First-principles data

Formula & Symmetry & System & Functional & Remark & Result \\
\hline
lithium hexafluorotitanate & P3̄1m & O_F, 16.7% O & HSE06 & - & computed gap between filled and empty levels 3.351 eV; net spin moment of the cell 1 μB; largest spin moment on one atom 0.837 μB \\
Fe₂HfSr₃O₉ & P3̄m1 & Mn_Fe, 1 in 6 & HSE06 & doubtful: the cells may differ in a second way, such as a distortion that only some of them made, so their differences needn't come from the stated change & computed gap between filled and empty levels 0.768 eV; largest spin moment on one atom 3.885 μB \\
In₇P₅Sb₂ & R3m & neutral V_P (site 4 of 5), 42-atom cell & r²SCAN & - & computed gap between filled and empty levels 0.000 eV \\
HfTi2SnS8 & P2/m & - & vdW-DF & - & computed gap between filled and empty levels 0.000 eV \\
In5Al2P4Sb3 & Cm & neutral Sb vacancy (next to 4 In), 42-atom cell & rev-vdW-DF2 & - & computed gap between filled and empty levels 0.000 eV \\
Ag2FeSnSe4 & Pmn21 & Pb substituting for Sn, 1 in 4 & r²SCAN & - & computed gap between filled and empty levels 0.000 eV \\
RhSrO₆At & P312 & neutral Hᵢ, 27-atom cell & PBE0 & - & computed gap between filled and empty levels 1.962 eV; net spin moment of the cell 1 μB; largest spin moment on one atom 0.357 μB \\
tetragonal palladium oxide & - & neutral Hᵢ, 32-atom cell & r²SCAN & - & computed gap between filled and empty levels 0.000 eV \\
Pb6Sn2Se3Te5 & Amm2 & - & HSEsol & - & computed gap between filled and empty levels 0.156 eV \\
Al₂Ga₅As₃Sb₄ & Imm2 & neutral As_Sb (next to 1 Al and 3 Ga), 28-atom cell & LDA & - & computed gap between filled and empty levels 0.000 eV \\
RhInF₆ & R3̄ & Mn_Rh, 1 in 4 & DD-RSH-CAM & - & computed gap between filled and empty levels 6.698 eV; largest spin moment on one atom 3.795 μB \\
stannite HgCu₂SiTe₄ & I4̄2m & - & AM05 & - & computed gap between filled and empty levels 0.035 eV \\